{"compound": "gaseous CoCp(CO)(thf)⁻", "system": "doublet, in loosely held pieces, anion of: carbonyl(cyclopentadienyl)(tetrahydrofuran)cobalt", "method": "ωB97X-D3(BJ)", "Co-C distance (min.) [Å]": 1.685}